[r2SCAN on HSE06 geometries] gallium(III) nitride (GaN), Na_Ga, charge +1, spin 3/2, about C3v symmetry, nucleus: Ga with 4 N at 1.91 to 1.96 Å, 3.35 Å from the atom with the most spin, mean of 3 alike (remark: the isotropic part lacks core polarization; in a test radical the isotropic part was over 25% off the all-electron value): Fermi contact term for ⁶⁹Ga = -18.8 MHz, dipolar hyperfine coupling T(⁶⁹Ga) (A∥ = A_iso + 2T) = 0.45 MHz
[r2SCAN on HSE06 geometries] monoclinic gallia, (Ge_Ga–V_Ga) defect complex, charge 0, spin 1, on the Ga site with 4 O at a mean 1.84 Å and the Ga site with 4 O at a mean 1.84 Å, about C2h symmetry, nucleus: Ga with 6 O at 1.92 to 2.11 Å, 3.47 Å from the atom with the most spin, mean of 2 alike (remark: the isotropic part lacks core polarization; in a test radical the isotropic part was over 25% off the all-electron value): Fermi contact term for ⁶⁹Ga = -1.64 MHz, dipolar hyperfine coupling T(⁶⁹Ga) (A∥ = A_iso + 2T) = 0.21 MHz
[PBEsol on HSE06 geometries] IGZO (InGaZnO4) (P2/m), (Al_Zn–V_Zn) defect complex, Ga and Zn ordered in rows, charge 0, spin 1/2, about C1 symmetry, nucleus: Ga with 5 O at 1.87 to 2.17 Å, 1.9 Å from the atom with the most spin (remark: this charge is never the stable one; the isotropic part lacks core polarization): Fermi contact term for ⁶⁹Ga = -84.6 MHz, dipolar hyperfine coupling T(⁶⁹Ga) (A∥ = A_iso + 2T) = -1.31 MHz
[HSE06] gallium(III) arsenide (GaAs), (V_As–H_i) defect complex, charge -1, spin 1/2, about C1 symmetry, nucleus: Ga with 3 As at 2.48 to 2.50 Å and 1 H at 2.56 Å, with the most spin (remark: this charge is never the stable one; the isotropic part lacks core polarization): Fermi contact term for ⁶⁹Ga = 2285 MHz, dipolar hyperfine coupling T(⁶⁹Ga) (A∥ = A_iso + 2T) = 69.5 MHz